We ran HSE06 on NiV<sub>2</sub>O<sub>6</sub> (space group C2/c, no. 15) and found that its magnetic moment is 0.22 μB/atom. When Li<sub>2</sub>RuBr<sub>6</sub> (space group R-3, no. 148) is calculated with HSE06, the magnetic moment is 0.22 μB/atom. When a (0001)-oriented film of Mn<sub>2</sub>Bi<sub>3</sub> (≈9-Å-thick layer) is calculated with HSE03, the magnetic moment is 1.57 μB/atom. We ran HSE06+D3 on a sheet of VOF2 (space group Imm2) (2 layers) and found that its magnetic moment is 0.25 μB/atom. When the (110) surface of Fe5GaAl4 (space group P4/mmm) (6.0 Å film) is calculated with r²SCAN, the magnetic moment is 1.26 μB/atom. We ran PBEsol on the (100) surface of Fe3Al2 (space group Fdd2) (4.3 Å film) (remark: doubtful: the cell's symmetry or starting geometry may have kept it from a lower structure) and found that its magnetic moment is 1.30 μB/atom. We ran LDA on a (001)-oriented film of SrMgZn (thickness: approx. 8 Å, indexing: ordered cell, substitution: Eu for outermost Sr) and found that its magnetic moment is 2.37 μB/atom. When Fe<sub>2</sub>Co (110) (space group I4/mmm, no. 139) (t<sub>film</sub> = 4.0 Å) is calculated with HSE06 (remark: doubtful: the cells may be in different spin or electronic states, so their differences needn't come from the stated change), the magnetic moment is 2.65 μB/atom. When FeNiZn2 (space group P4/mmm) is calculated with vdW-DF2, the magnetic moment is 0.53 μB/atom. When W<sub>2</sub>Cr<sub>4</sub>GeSi (space group P4/mmm, no. 123) is calculated with HSEsol, the magnetic moment is 0.54 μB/atom. We ran PBEsol+SOC on EuCd<sub>2</sub>Sb<sub>2</sub> (10-11) (space group P-3m1, no. 164) (t<sub>film</sub> = 10.7 Å) and found that its magnetic moment is 1.39 μB/atom. When a (001)-oriented film of FeCoNi (~11 Å thick, indexed on the ordered crystal's axes) is calculated with PBEsol, the magnetic moment is 1.64 μB/atom. When BaMn<sub>2</sub>Bi<sub>2</sub> (100) (space group I4/mmm, no. 139) (t<sub>film</sub> = 9.1 Å) is calculated with HSE12 (remark: not the ground state), the magnetic moment is 1.88 μB/atom. When a (101)-oriented film of TiHg (~14 Å thick, outermost Hg replaced by Pd) is calculated with HSE12 (remark: doubtful), the magnetic moment is 0.69 μB/atom. We ran PBEsol+SOC on Mn<sub>3</sub>Sn<sub>2</sub> (10-11) (space group R-3m, no. 166) (t<sub>film</sub> = 4.5 Å) (remark: not the ground state; doubtful) and found that its magnetic moment is 0.77 μB/atom. We ran PBEsol on MnSn4TeSe4 (space group I4/m) and found that its magnetic moment is 0.50 μB/atom. When a (11-20)-oriented film of Mn<sub>2</sub>ZnC (thickness: approx. 8 Å, indexing: ordered cell, substitution: Cu for outermost Mn) is calculated with PBEsol, the magnetic moment is 0.42 μB/atom. We ran PBEsol on Li3CeBi2 (space group P-3m1) and found that its magnetic moment is 0.16 μB/atom. When AgMnBr3 (space group C2/m) is calculated with r²SCAN, the magnetic moment is 1.00 μB/atom. We ran PBEsol+SOC on GdRuO<sub>4</sub> (space group P2<sub>1</sub>/c, no. 14) (remark: not the ground state) and found that its magnetic moment is 1.15 μB/atom. We ran HSEsol on MnPt<sub>3</sub> (0001) (space group P6<sub>3</sub>/mmc, no. 194) (t<sub>film</sub> = 6.8 Å) and found that its magnetic moment is 1.17 μB/atom. When the (100) surface of Rb3NiO2 (space group P42/mnm) (9.3 Å film) is calculated with r²SCAN (remark: doubtful), the magnetic moment is 0.22 μB/atom. We ran r²SCAN on Y<sub>2</sub>HoCs<sub>3</sub>Se<sub>6</sub> (space group C2/m, no. 12) and found that its magnetic moment is 0.33 μB/atom. When the (001) surface of CoCrP2 (space group P21/m) (5.8 Å film) is calculated with r2SCAN+SOC, the magnetic moment is 0.73 μB/atom.